Computed values

ordered Sr0.5Ca0.5Y2O4 (space group #38), biaxially strained by +1.2% in the (001) plane by HSE -> calculated band gap E_g 4.71 eV
TaLaSrBaO6 (space group #8) by r²SCAN -> electron effective mass 0.90 m₀